Calculated properties

* LiCuO2 [C2/m], temperature: 300: Boltzmann equation in the hybrid HSE06 mean width of the phonons, as a share of their frequency, in HSE06 at 300 K 8.2 %
* Cu₂O₅Y₂ [Pmmn], temperature: 300: Boltzmann equation in the hybrid HSE06 mean width of the phonons, as a share of their frequency, in HSE06 at 300 K 2.7 %, share of the lattice thermal conductivity that is tunnelling between modes in HSE06 at 300 K 6.00 %